Task: estimate the PBEsol result for LiNbO3-type magnesium titanate.
Answer: mh* (harmonic average over directions) 1.820 mₑ, modulus of rigidity (Hill average) 83.90 GPa, E_VRH 216.3 GPa, elastic constant C11 318.4 GPa and elastic constant C12 128.3 GPa

Task: estimate the PBEsol result for HgZn5S6 (Pm) (on the lattice of HgZn5Se6).
Answer: mh* (harmonic average over directions) 0.304 mₑ

Q: What does optB88-vdW give for KH2PO3S (Cm, monoclinic) (-0.5% biaxial strain in the (010) plane)?
A: The mh* (harmonic average over directions) is 5.715 mₑ.

Q: What does PBE give for Ge2InSbTe5 (Cm, monoclinic) (+1.5% biaxial strain in the (100) plane) (remark: doubtful: the gap is so narrow that the bands may be inverted)?
A: The mh* (harmonic average over directions) is 0.591 mₑ.

Q: What does PBE give for LaNbO4 (I41/a) (+1.5% biaxial strain in the (001) plane) (remark: doubtful)?
A: The mh* (harmonic average over directions) is 2.442 mₑ.

Q: What does PBEsol give for Ge3Si3N8 (Pm, monoclinic) (at 2 GPa)?
A: The mh* (harmonic average over directions) is 1.293 mₑ.

Task: estimate the PBEsol result for disilicon dinitride oxide (Cmc2_1, orthorhombic) (+1.2% biaxial strain in the (010) plane).
Answer: mh* (harmonic average over directions) 2.070 mₑ, elastic strain energy 3.407 meV/atom and ⟨σ∥⟩ (tension positive) 4.009 GPa

Q: What does optB88-vdW give for Al3B5N8 (Cm, monoclinic) (remark: doubtful)?
A: The mh* (harmonic average over directions) is 0.742 mₑ.

Task: estimate the WC result for a two-dimensional crystal of Sc2BiSbSe4Te2 (-1% biaxial strain in its plane).
Answer: mh* (harmonic average over directions) 0.397 mₑ

Q: What does GLLB-SC give for Cs2NaInCl6 (Fm-3m) (-0.8% biaxial strain in the (001) plane) (remark: doubtful)?
A: The mh* (harmonic average over directions) is 1.875 mₑ.

Task: estimate the PBE+D3(BJ) result for In4Ga4SSe7 (P3m1) (+1.5% biaxial strain in the (0001) plane) (remark: doubtful: the gap is so narrow that the bands may be inverted).
Answer: mh* (harmonic average over directions) 0.126 mₑ

Q: What does PBE give for the magnesium zinc selenide Mg5ZnSe6 (Cmmm, orthorhombic)?
A: The mh* (harmonic average over directions) is 0.485 mₑ.